Calculated properties

Q: What does ωB97M-V/C-PCM//B3LYP-D4 give for the aqueous oxidation of the Si-Si bond of Si(OH)3-SiH3 (a cluster model of silicon) by peracetic acid with HF (3 further explicit waters, etchant at 1 mol/L, its parts already together, multistep oxidation) (remark: this method missed its lab check)?
A: The Gibbs free energy of the reactant complex relative to the separated reactants at 25 °C is 15.2 kJ/mol, the Gibbs activation energy ΔG‡ of TS1 measured from the separate reactants (2 H transfers with formation of the Si-O bond, 25 °C) is 67.6 kJ/mol, the Gibbs energy of the addition intermediate at 25 °C measured from the isolated reactants is 72.2 kJ/mol, the relative Gibbs energy of TS2 at 25 °C (forming Si-O, breaking Si-Si and O-O, transferring H, separated reactants = 0) is 86.5 kJ/mol and the Gibbs energy ΔG of the post-reactive complex relative to the reactants at infinite separation (25 °C) is -542.8 kJ/mol.

Task: estimate the RPBE//rev-vdW-DF2 result for the reaction CH3C(CH)O* + O* → CH3C(C)O* + OH* on Cu(111) (remark: not checked against measurements).
Answer: ΔE of reaction with adsorbates at infinite separation 0.28 eV

Task: estimate the DD-RSH-CAM result for phosphorus at the zirconium position (P<sub>Zr</sub>) in orthorhombic zirconia (Pca2<sub>1</sub>, no. 29).
Answer: r<sub>min</sub>(P–O), charge state q = +1 1.53 Å, Δr(P) from the lattice site, q = +1 0.82 Å, r<sub>min</sub>(P–O), charge state q = -1 1.62 Å and Δr(P) from the lattice site, q = -1 0.64 Å

Q: What does transition-state theory on HSE06-D3(BJ)//r²SCAN+rVV10 give for the reaction C4H7O2* + H* → nPrCOOH at a full inhibitor layer of butanoic acid (bound by nPrCOOH + OH* → C4H7O2* + H2O; 5.0 per nm²) on amorphous HfO2 with 6.7 OH per nm² (1.19 nm² cell) (remark: r2SCAN+rVV10 missed its lab check on layers' densities and losses; one patch of a glass that a learned potential made)?
A: The Arrhenius activation energy for the forward reaction (250 °C) is 1.49 eV, the log10[k₊ (s⁻¹)] for the forward reaction at 250 °C is -1.0, the lg(k<sub>rev</sub>/s⁻¹), T = 250 °C is 12.7, the Arrhenius desorption energy E<sub>des</sub> of the gaseous product, T = 250 °C is 1.03 eV and the common logarithm of k<sub>des</sub> in s⁻¹ for the volatile product at 250 °C is 8.6.

Task: estimate the r²SCAN+rVV10 result for the band of the rock of CH2 bonded to C and N (mixed with the rock of CH3 bonded to C; 2 modes per cell) at the reacting site after the step Hf(NEtMe)4 → Hf(NEtMe)3* + NEtMe* on bare α-quartz SiO2(0001), closed by siloxane bridges (1.4 nm² surface cell) (remark: such values missed their lab check in r2SCAN+rVV10; the product may have lower forms).
Answer: mean harmonic wavenumber weighted by IR intensity 825 cm⁻¹ and harmonic wavenumber after deuteration (H → D) 605 cm⁻¹

Q: What does RPBE//rev-vdW-DF2 give for the reaction CH3* → CH2* + H* on Si-terminated Mo3Si(110)?
A: The activation energy from the adsorbed reactant is 1.08 eV.

Task: estimate the ωB97X-D3(BJ) result for the TS of the protolysis TaCl<sub>5</sub>(g) + HCOOH(g) → Ta(HCOO)Cl<sub>4</sub>(g) + HCl(g) (along the singlet reaction coordinate).
Answer: length of the breaking Ta–Cl bond 2.83 Å, Mayer bond order (MBO) of the Ta–Cl bond being broken 0.32, length of the breaking H–O bond 4.08 Å, Mayer bond order (MBO) of the H–O bond being broken 0.00, forming Ta–O bond length 1.91 Å and Mayer bond order between the bond-forming Ta and O atoms 1.04

Task: estimate the HSE06 result for cation-anion co-doped m-ZrO<sub>2</sub> (P21/c), Y on 12.5% of cation sites, F on 6.25% of anion sites (zero stress, one Zr<sub>28</sub>Y<sub>4</sub>O<sub>60</sub>F<sub>4</sub> special quasirandom structure (SQS)).
Answer: direction-averaged clamped-strain static permittivity 18.4, lowest principal static κ at fixed strain 16.1, intermediate principal static κ at fixed strain 19.2 and maximum principal value of the clamped static dielectric tensor (constant strain) 19.9

Q: What does HSE06 on r²SCAN geometries give for a Ga atom (neighbours O at 1.81, 1.84 and 1.92 Å; H at 1.57 Å; nearest metal Zn at 2.94 Å; 1.57 Å from the defect) at an O vacancy holding one H (charge -1; as H on metal; the missing O was bonded to 2 Ga and 1 Zn; nearest metals Ga at 1.4 Å, Zn at 1.5 Å, Ga at 2.1 Å, Zn at 3.1 Å and Ga at 3.3 Å) in amorphous Ga-Zn-O with Ga:Zn = 2:1 (remark: such values missed their lab check; a learned potential made the glass; metals trap two of the electrons, and in HSE06 such forms are almost never as stable as charge +1)?
A: The ⁷¹Ga quadrupolar coupling constant C_Q is -23.5 MHz and the EFG asymmetry parameter η is 0.68.

Task: estimate the r²SCAN+rVV10//rev-vdW-DF2 result for a (110) slab of monoclinic CuAl intermetallic (C2/m, no. 12) (outer planes as cut: Cu/Cu/Al/Cu at depths of 0.0/0.4/0.6/1.0 Å, axes: 12.1 × 4.1 × 6.9 Å) (remark: not checked against measurements).
Answer: surface formation energy (at mid-range chemical potentials) 2.10 J m-2

Task: estimate the ωB97M-V//ωB97X-D3(BJ) result for the ionizing electron–TiH<sub>3</sub>(SH) collision yielding a rearranged TiH<sub>3</sub> cation, neutral SH and 2 free electrons in the gas phase (remark: not checked against measurements; unsure, as CCSD(T) disagrees).
Answer: 0 K thermochemical threshold energy 10.17 eV

Q: What does transition-state theory on optB88-vdW//r²SCAN+rVV10 give for the reaction HfCp(NMe2)3 → C11H22HfN3* + H* (by C-H scission; HfCp(NMe2)3 = (cyclopentadienyl)tris(dimethylamido)hafnium) at a full inhibitor layer of hexanethiol (bound by HexSH → C6H13S* + ½ H2; 5.7 per nm²) on clean ruthenium (0001) surface (surface cell area 1.57 nm², p = 10 Pa) (remark: not checked against measurements; from a constrained structure, not a true saddle; the inhibitors move aside, over an unknown barrier; with estimated vibrations)?
A: The Arrhenius activation energy referenced to the adsorbed state at 250 °C is 7.91 eV, the log10(k/s⁻¹) from the adsorbed state at 250 °C is -67.8 and the log10 of the reactive sticking coefficient at 250 °C is -81.8.